Relaxed structures from a DFT study of HCOOH adsorbed on Mo(110) precovered with 7.1 CO per nm²

They can include metastable forms and reference structures, such as a clean host or a free molecule. Learned potentials proposed many of the starting structures, and made any amorphous part.

A slab (C9H2Mo64O10), relaxed in rev-vdW-DF2 with the first 32 atoms held:
85
Lattice="10.9074 0 0 -3.6358 10.2836 0 0 0 22.5" pbc="T T F"
Mo 0 0 6
Mo 2.727 0 6
Mo 5.454 0 6
Mo 8.181 0 6
Mo -0.909 2.571 6
Mo 1.818 2.571 6
Mo 4.545 2.571 6
Mo 7.272 2.571 6
Mo -1.818 5.142 6
Mo 0.909 5.142 6
Mo 3.636 5.142 6
Mo 6.363 5.142 6
Mo -2.727 7.713 6
Mo 0 7.713 6
Mo 2.727 7.713 6
Mo 5.454 7.713 6
Mo 0.909 1.285 8.226
Mo 3.636 1.285 8.226
Mo 6.363 1.285 8.226
Mo 9.089 1.285 8.226
Mo 0 3.856 8.226
Mo 2.727 3.856 8.226
Mo 5.454 3.856 8.226
Mo 8.181 3.856 8.226
Mo -0.909 6.427 8.226
Mo 1.818 6.427 8.226
Mo 4.545 6.427 8.226
Mo 7.272 6.427 8.226
Mo -1.818 8.998 8.226
Mo 0.909 8.998 8.226
Mo 3.636 8.998 8.226
Mo 6.363 8.998 8.226
Mo 8.169 0.013 10.445
Mo -1.791 5.145 10.437
Mo 0.918 5.138 10.449
Mo 6.388 5.122 10.434
Mo 3.648 5.174 10.441
Mo -0.016 7.694 10.449
Mo 2.709 7.727 10.419
Mo 1.829 10.275 10.442
Mo 2.727 0.015 10.477
Mo -0.899 2.574 10.454
Mo 1.806 2.594 10.468
Mo 4.549 2.552 10.471
Mo 7.279 2.564 10.475
Mo 5.457 7.723 10.48
Mo 8.173 7.71 10.46
Mo 7.261 10.277 10.483
Mo 3.686 1.299 12.607
Mo 4.484 6.407 12.581
Mo 7.28 6.393 12.604
Mo 6.335 8.936 12.65
Mo 9.134 1.243 12.714
Mo 0.895 1.295 12.683
Mo 6.356 1.27 12.699
Mo 2.699 3.803 12.691
Mo 8.155 3.806 12.693
Mo -0.042 3.897 12.712
Mo 5.423 3.915 12.696
Mo 1.791 6.444 12.655
Mo -0.974 6.454 12.65
Mo -1.749 9.026 12.668
Mo 0.941 9.033 12.685
Mo 3.622 8.975 12.675
C 1.97 2.629 14.118
C 7.261 2.721 14.125
O 7.087 7.565 14.32
C 9.906 0.474 14.405
C 4.661 4.606 14.441
C -0.842 4.365 14.511
C -2.436 7.585 14.494
C 0.801 9.977 14.475
C 1.164 6.846 14.554
C 4.031 8.431 14.594
O -2.003 8.925 14.813
O 1.587 1.709 14.851
O 6.7 1.912 14.876
H -2.098 6.904 15.291
H -2.725 9.427 15.283
O 10.234 0.115 15.486
O 4.394 4.931 15.532
O 4.338 0.108 15.561
O -1.138 4.588 15.619
O 0.885 6.974 15.676
O 4.225 8.176 15.708

A slab (C9H2Mo64O10), relaxed in rev-vdW-DF2 with the first 32 atoms held:
85
Lattice="10.9074 0 0 -3.6358 10.2836 0 0 0 22.5" pbc="T T F"
Mo 0 0 6
Mo 2.727 0 6
Mo 5.454 0 6
Mo 8.181 0 6
Mo -0.909 2.571 6
Mo 1.818 2.571 6
Mo 4.545 2.571 6
Mo 7.272 2.571 6
Mo -1.818 5.142 6
Mo 0.909 5.142 6
Mo 3.636 5.142 6
Mo 6.363 5.142 6
Mo -2.727 7.713 6
Mo 0 7.713 6
Mo 2.727 7.713 6
Mo 5.454 7.713 6
Mo 0.909 1.285 8.226
Mo 3.636 1.285 8.226
Mo 6.363 1.285 8.226
Mo 9.089 1.285 8.226
Mo 0 3.856 8.226
Mo 2.727 3.856 8.226
Mo 5.454 3.856 8.226
Mo 8.181 3.856 8.226
Mo -0.909 6.427 8.226
Mo 1.818 6.427 8.226
Mo 4.545 6.427 8.226
Mo 7.272 6.427 8.226
Mo -1.818 8.998 8.226
Mo 0.909 8.998 8.226
Mo 3.636 8.998 8.226
Mo 6.363 8.998 8.226
Mo 5.458 0.003 10.427
Mo 8.182 0.006 10.448
Mo 7.291 2.556 10.443
Mo 0.911 5.148 10.448
Mo 6.371 5.107 10.441
Mo 3.631 5.183 10.422
Mo 2.711 7.734 10.436
Mo 2.74 0.013 10.48
Mo -0.909 2.57 10.454
Mo 1.806 2.583 10.473
Mo 4.538 2.578 10.482
Mo -1.794 5.13 10.467
Mo -0.015 7.695 10.455
Mo 5.455 7.721 10.485
Mo 8.176 7.701 10.461
Mo -3.634 10.276 10.484
Mo 2.714 3.852 12.647
Mo 5.423 3.865 12.595
Mo 4.53 6.382 12.558
Mo 7.261 6.389 12.609
Mo 3.696 1.217 12.696
Mo 0.906 1.315 12.654
Mo 6.339 1.276 12.678
Mo 9.127 1.254 12.707
Mo 8.165 3.844 12.712
Mo -0.056 3.898 12.722
Mo 1.781 6.423 12.673
Mo -0.942 6.467 12.669
Mo 6.355 8.941 12.656
Mo -1.736 9.007 12.668
Mo 0.902 8.983 12.678
Mo 3.606 8.988 12.685
C 2.302 2.502 14.008
O 7.14 7.606 14.307
C 10.048 0.593 14.365
C 7.089 4.242 14.382
C 4.307 8.209 14.409
C -0.831 4.476 14.504
C 2.359 5.747 14.501
C -2.385 7.607 14.489
C 6.853 0.917 14.622
O 2.23 1.383 14.588
C 1.22 8.648 14.661
O -1.94 8.936 14.821
H -2.068 6.911 15.283
H -2.664 9.461 15.269
O 10.454 0.287 15.443
O 6.613 4.417 15.443
O 4.577 7.857 15.491
O -1.036 4.753 15.625
O 2.591 5.526 15.62
O 7.031 0.791 15.761
O 1.309 8.531 15.81

A slab (C9H2Mo64O10), relaxed in rev-vdW-DF2 with the first 32 atoms held:
85
Lattice="10.9074 0 0 -3.6358 10.2836 0 0 0 22.5" pbc="T T F"
Mo 0 0 6
Mo 2.727 0 6
Mo 5.454 0 6
Mo 8.181 0 6
Mo -0.909 2.571 6
Mo 1.818 2.571 6
Mo 4.545 2.571 6
Mo 7.272 2.571 6
Mo -1.818 5.142 6
Mo 0.909 5.142 6
Mo 3.636 5.142 6
Mo 6.363 5.142 6
Mo -2.727 7.713 6
Mo 0 7.713 6
Mo 2.727 7.713 6
Mo 5.454 7.713 6
Mo 0.909 1.285 8.226
Mo 3.636 1.285 8.226
Mo 6.363 1.285 8.226
Mo 9.089 1.285 8.226
Mo 0 3.856 8.226
Mo 2.727 3.856 8.226
Mo 5.454 3.856 8.226
Mo 8.181 3.856 8.226
Mo -0.909 6.427 8.226
Mo 1.818 6.427 8.226
Mo 4.545 6.427 8.226
Mo 7.272 6.427 8.226
Mo -1.818 8.998 8.226
Mo 0.909 8.998 8.226
Mo 3.636 8.998 8.226
Mo 6.363 8.998 8.226
Mo 5.472 0.005 10.423
Mo 8.178 0.007 10.438
Mo 1.79 2.561 10.436
Mo 7.292 2.567 10.441
Mo 9.986 2.581 10.449
Mo 3.646 5.165 10.425
Mo 2.742 0 10.454
Mo 4.537 2.573 10.499
Mo -1.79 5.139 10.466
Mo 0.928 5.147 10.491
Mo 6.371 5.11 10.452
Mo -0.026 7.709 10.464
Mo 2.698 7.71 10.454
Mo 5.455 7.723 10.483
Mo 8.173 7.706 10.471
Mo -3.631 10.269 10.503
Mo 0.91 1.314 12.586
Mo 3.665 1.279 12.615
Mo 5.455 3.863 12.605
Mo 1.797 6.436 12.624
Mo 4.502 6.394 12.57
Mo 7.259 6.391 12.615
Mo 6.329 8.954 12.645
Mo 6.362 1.239 12.684
Mo 9.093 1.274 12.703
Mo -0.02 3.911 12.729
Mo 8.175 3.855 12.707
Mo -0.941 6.479 12.659
Mo -1.724 9.039 12.725
Mo 0.884 8.977 12.658
Mo 3.623 8.996 12.697
Mo 2.728 3.849 12.762
C 2.144 2.556 14.225
C 3.511 5.011 14.237
O 7.108 7.649 14.295
C 10.001 0.644 14.375
C 7.185 4.233 14.432
C -0.704 4.617 14.497
C -2.421 7.692 14.5
C 1.177 8.166 14.493
C 5.59 1.305 14.569
C 4.258 8.589 14.579
O -2.006 9.027 14.852
O 1.977 2.014 15.273
O 3.824 5.45 15.297
H -2.083 6.992 15.279
H -2.742 9.547 15.294
O 10.425 0.338 15.443
O 6.765 4.409 15.511
O -0.893 4.936 15.609
O 1.268 7.74 15.577
O 5.226 1.344 15.672
O 4.529 8.426 15.694

A slab (C9H2Mo64O10), relaxed in rev-vdW-DF2 with the first 32 atoms held:
85
Lattice="10.9074 0 0 -3.6358 10.2836 0 0 0 22.5" pbc="T T F"
Mo 0 0 6
Mo 2.727 0 6
Mo 5.454 0 6
Mo 8.181 0 6
Mo -0.909 2.571 6
Mo 1.818 2.571 6
Mo 4.545 2.571 6
Mo 7.272 2.571 6
Mo -1.818 5.142 6
Mo 0.909 5.142 6
Mo 3.636 5.142 6
Mo 6.363 5.142 6
Mo -2.727 7.713 6
Mo 0 7.713 6
Mo 2.727 7.713 6
Mo 5.454 7.713 6
Mo 0.909 1.285 8.226
Mo 3.636 1.285 8.226
Mo 6.363 1.285 8.226
Mo 9.089 1.285 8.226
Mo 0 3.856 8.226
Mo 2.727 3.856 8.226
Mo 5.454 3.856 8.226
Mo 8.181 3.856 8.226
Mo -0.909 6.427 8.226
Mo 1.818 6.427 8.226
Mo 4.545 6.427 8.226
Mo 7.272 6.427 8.226
Mo -1.818 8.998 8.226
Mo 0.909 8.998 8.226
Mo 3.636 8.998 8.226
Mo 6.363 8.998 8.226
Mo 5.455 -0.001 10.437
Mo -0.907 2.574 10.449
Mo -1.79 5.143 10.438
Mo 0.917 5.14 10.445
Mo 6.39 5.124 10.432
Mo 3.653 5.184 10.435
Mo -0.016 7.689 10.438
Mo 2.712 7.736 10.413
Mo 2.734 0.009 10.481
Mo 8.168 0.015 10.458
Mo 1.809 2.586 10.47
Mo 4.543 2.556 10.467
Mo 7.274 2.565 10.477
Mo 5.461 7.727 10.488
Mo 8.179 7.703 10.461
Mo 7.268 10.275 10.487
Mo 2.717 3.844 12.644
Mo 1.773 6.434 12.641
Mo 4.499 6.418 12.579
Mo 7.279 6.382 12.599
Mo 3.698 1.224 12.682
Mo 0.898 1.316 12.66
Mo 6.303 1.274 12.72
Mo 9.156 1.251 12.72
Mo 8.16 3.793 12.708
Mo -0.05 3.9 12.72
Mo 5.443 3.919 12.684
Mo -0.959 6.453 12.668
Mo 6.358 8.94 12.654
Mo -1.728 9.006 12.66
Mo 0.933 9.011 12.678
Mo 3.61 8.981 12.678
C 2.229 2.525 14.006
C 7.298 2.674 14.124
O 7.146 7.579 14.306
C 10.06 0.557 14.374
C -0.864 4.423 14.5
C 4.829 4.591 14.491
C -2.375 7.582 14.483
C 4.236 8.378 14.509
O 2.205 1.399 14.583
C 1.837 6.13 14.663
C 1.257 9.36 14.661
O -1.928 8.915 14.812
O 6.761 1.818 14.852
H -2.057 6.894 15.283
H -2.648 9.435 15.27
O 10.458 0.243 15.451
O -1.153 4.663 15.609
O 4.617 4.885 15.598
O 4.497 8.115 15.612
O 1.843 6.024 15.813
O 1.355 9.53 15.803

A slab (C9H2Mo64O10), relaxed in rev-vdW-DF2 with the first 32 atoms held:
85
Lattice="10.9074 0 0 -3.6358 10.2836 0 0 0 22.5" pbc="T T F"
Mo 0 0 6
Mo 2.727 0 6
Mo 5.454 0 6
Mo 8.181 0 6
Mo -0.909 2.571 6
Mo 1.818 2.571 6
Mo 4.545 2.571 6
Mo 7.272 2.571 6
Mo -1.818 5.142 6
Mo 0.909 5.142 6
Mo 3.636 5.142 6
Mo 6.363 5.142 6
Mo -2.727 7.713 6
Mo 0 7.713 6
Mo 2.727 7.713 6
Mo 5.454 7.713 6
Mo 0.909 1.285 8.226
Mo 3.636 1.285 8.226
Mo 6.363 1.285 8.226
Mo 9.089 1.285 8.226
Mo 0 3.856 8.226
Mo 2.727 3.856 8.226
Mo 5.454 3.856 8.226
Mo 8.181 3.856 8.226
Mo -0.909 6.427 8.226
Mo 1.818 6.427 8.226
Mo 4.545 6.427 8.226
Mo 7.272 6.427 8.226
Mo -1.818 8.998 8.226
Mo 0.909 8.998 8.226
Mo 3.636 8.998 8.226
Mo 6.363 8.998 8.226
Mo 8.179 0.013 10.427
Mo 1.786 2.559 10.436
Mo 7.285 2.556 10.448
Mo 9.987 2.577 10.445
Mo -1.808 5.121 10.426
Mo 3.642 5.165 10.422
Mo 2.699 7.71 10.447
Mo 1.828 10.272 10.444
Mo 2.744 0 10.456
Mo 4.535 2.57 10.504
Mo 6.367 5.114 10.454
Mo 0.917 5.155 10.493
Mo -0.005 7.718 10.484
Mo 5.457 7.716 10.478
Mo 8.186 7.693 10.494
Mo 7.26 10.279 10.478
Mo 0.912 1.298 12.601
Mo 3.682 1.275 12.617
Mo 5.454 3.873 12.602
Mo 1.828 6.406 12.61
Mo 4.513 6.395 12.562
Mo 3.61 8.987 12.648
Mo -1.801 9.098 12.62
Mo 6.373 1.249 12.695
Mo 9.09 1.252 12.705
Mo -0.051 3.862 12.718
Mo 8.179 3.86 12.688
Mo 7.315 6.43 12.657
Mo 0.917 9.011 12.682
Mo 6.316 8.971 12.653
Mo 2.723 3.836 12.77
Mo -0.909 6.487 12.785
C 0.284 7.413 14.112
C 2.168 2.537 14.229
C 3.462 5.072 14.207
O 6.907 7.603 14.339
C 9.977 0.586 14.386
C 7.176 4.23 14.407
C 5.543 1.41 14.547
C -0.718 4.255 14.595
C -2.644 7.512 14.594
C 3.896 8.786 14.66
O -2.082 8.827 14.763
O 0.776 8.185 14.928
O 3.781 5.578 15.24
O 1.977 1.966 15.259
H -2.711 9.409 15.274
O 10.395 0.274 15.454
O 6.759 4.409 15.489
H -2.417 6.888 15.471
O 5.158 1.476 15.643
O -0.921 4.427 15.729
O 4.044 8.705 15.801
